compound & symmetry & case & theory & remark & result \\
\hline
4H-SiC & P63mc & S on C's site next to interstitial O & HSE06 & S_C–O_i(+2) is lower with its parts further apart; shallow levels aren't counted & highest stable charge 2 e \\
GaSb & - & manganese-for-gallium substitution (Mn_Ga) & r2SCAN+rVV10 with HSE06 band edges & - & transition level above valence band (0/-1) 0.12 eV; transition level below conduction band (0/-1) 0.76 eV \\
tetragonal NaCsTe & P4/nmm & sodium vacancy (V_Na), at the allowed chemical potentials that minimize its formation energy & r2SCAN+rVV10 with HSE06 band edges & further charges may be stable & formation energy with Fermi level in mid gap 0.34 eV \\
cubic GaSc3N & Pm-3m & Al as a dilute alloying solute & r2SCAN & it replaces Ga; with a chemical potential of -2.04 eV for the replaced atom & heat of solution from its element -1.57 eV \\
(100) orthorhombic PbO2 surface & Pnma & terminated by O over O and Pb & r2SCAN & - & tensile surface stress averaged over directions 1.3 N/m \\
Ru2Pt3 & R-3m & (0001) surface, ending in Pt over Pt and Ru & r2SCAN & - & work function 5.8 eV \\
alpha-AgSbS2 & C2/c & S on Sb's site, in the growth that favours it most & r2SCAN with HSE06 band edges & - & formation energy with Fermi level in mid gap 0.87 eV \\
Cd0.367Mg0.633CN2 & R-3m & random solid solution & r2SCAN & - & formation energy -0.5 eV per atom \\
(102) monoclinic VLaO4 surface & P2_1/c & terminated by 2 O (out of VLaO4) over LaVO2 (out of VLaO4) and VLaO4, from the bulk band edges & r2SCAN & - & electron affinity 3.8 eV \\
(101) tetragonal RhSr2O4 surface & I4_1/acd & terminated by O over SrO and Rh & r2SCAN & - & surface energy 1.1 J/m² \\
(001) tetragonal Zn2GeSiP4 surface & I-4 & terminated by half a plane of P over ZnSi, from the bulk band edges & HSE06 & - & electron affinity 4.2 eV \\
monoclinic Zn3TeS2 & Cc & cerium-for-zinc substitution (Ce_Zn), 4a (0.04, 0.24, 0.5), allowed μi giving the lowest defect ΔHf & r2SCAN with HSE06 band edges & further charges may be stable & formation energy with Fermi level at valence band top (charge +2) -0.08 eV; formation energy with Fermi level at valence band top (charge +1) -0.18 eV; formation energy with Fermi level at valence band top (charge 0) 2.26 eV \\
trigonal MoSeS & P-3m1 & niobium-for-molybdenum substitution (Nb_Mo), at the allowed chemical potentials that minimize its formation energy & r2SCAN+rVV10 with HSE06 band edges & - & formation energy with Fermi level at valence band top (charge 0) 0.25 eV; formation energy with Fermi level at valence band top (charge -1) 0.34 eV \\
rhombohedral IrBa & R-3m & - & r2SCAN+rVV10 & - & layer net moment 0.57 μB per formula unit; layer thickness between outermost nuclei 4.08 Å; layer strain when freed 0.8 %; layer spacing in the crystal 8.59 Å; shortest contact between layers 5.03 Å \\
(10-1) monoclinic SnC2O4 surface & C2/c & terminated by O over O and C & r2SCAN+rVV10 & - & surface energy 0.2 J/m² \\
alpha-quartz SiO2 & P3_221 & boron–sodium complex (B_Si–Na_i) & PBE0 & the host may rearrange around B_Si–Na_i(-2); some electrons of B_Si–Na_i(-2) may be the host's own; the host may rearrange around Na_i(-1) & binding energy (positive if they attract) (B_Si(-1) + Na_i(-1) → B_Si–Na_i(-2)) 0.01 eV \\
monoclinic Cd2HgSe3 & Cc & lithium-for-mercury substitution (Li_Hg) & DD-RSH-CAM & further charges may be stable & transition level above valence band (+1/-1) 0.15 eV; transition level below conduction band (+1/-1) 1.12 eV \\
(10-11) hexagonal CuGdO2 surface & P6_3/mmc & terminated by half a plane of Gd over O & r2SCAN & - & outer atoms move out from slab middle (Gd) -0.25 Å \\
2H-MoS2 & P63/mmc & interstitial As, in the growth that favours it most & r2SCAN+rVV10 with HSE06 band edges & further charges may be stable & formation energy with Fermi level in mid gap 4.44 eV \\
(011) orthorhombic ZnLa3O surface & Imma & terminated by O over La & r2SCAN+rVV10 & - & work function 3.1 eV \\
SrAl2Te2Se2 & Cccm & (010) surface, ending in half a plane of Sr over Te, from the bulk band edges & r2SCAN+rVV10 & - & ionization potential 4.5 eV \\
(103) tetragonal Al3FeMn2 surface & P4/mmm & terminated by Al3FeMn2 over Al3FeMn2 & r2SCAN & - & moment within spheres of topmost atoms (Mn) 3.72 μB; moment within spheres of topmost atoms (Fe) 2.58 μB \\
(010) triclinic V2Y2O7 surface & P-1 & terminated by O over O and YV, from the bulk band edges & HSE06 & - & electron affinity 2.8 eV \\
MnP-type ZrTe & Pnma & - & r2SCAN & - & nearest neighbours (Zr–Te) 2.88 Å \\
orthorhombic TaBiO4 & Pnna & bismuth-on-tantalum antisite (Bi_Ta) & HSE06 & - & transition level above valence band (+2/0) 0.34 eV; transition level below conduction band (+2/0) 4.11 eV; transition level above valence band (0/-2) 2.25 eV; transition level below conduction band (0/-2) 2.21 eV \\
hexagonal SnCuY3S7 & P6_3 & neutral tin vacancy (V_Sn), in the tin-rich limit & r2SCAN & - & formation energy 3.4 eV \\
triclinic Sn3In4O12 & P1 & aluminum-for-tin substitution (Al_Sn), at (0.4, 0.69, 0.86), Wyckoff 1a & r2SCAN with HSE06 band edges & - & zero phonon line (electron capture at charge 0) 1.36 eV; relaxation energy (electron capture at charge 0) 0.99 eV; mean phonon energy (electron capture at charge 0) 53 meV; lower bound on the Huang Rhys factor (electron capture at charge 0) 18.7; classical barrier to nonradiative capture (electron capture at charge 0) 0.04 eV \\
orthorhombic BiAgSCl2 & Cmcm & bismuth vacancy (V_Bi) & r2SCAN with HSE06 band edges & - & unpaired electrons (charge -2) 1; unpaired electrons (charge -3) 0.00 \\
(0001) hexagonal Ni2SbTe2 surface & P6_3/mmc & terminated by Te over Ni & r2SCAN+rVV10 & - & surface energy 0.2 J/m² \\
monoclinic CaTa2O21P6 & C2/m & titanium-for-tantalum substitution (Ti_Ta), 4g site at (0, 0.24, 0) & r2SCAN with HSE06 band edges & further charges may be stable & zero phonon line (electron capture at charge 0) 3.03 eV; relaxation energy (electron capture at charge 0) 1.37 eV; mean phonon energy (electron capture at charge 0) 92 meV; lower bound on the Huang Rhys factor (electron capture at charge 0) 15.0; classical barrier to nonradiative capture (electron capture at charge 0) 0.50 eV; emission peak if radiative (electron capture at charge 0) 1.66 eV \\
rhombohedral TlKO2 & R-3m & hole self-trapping & r2SCAN & - & trapping energy 0.26 eV \\
(010) orthorhombic Zr3SiC surface & Cmcm & terminated by half a plane of Si over 2 Zr & r2SCAN & - & outer atoms move out from slab middle (Si) -0.31 Å \\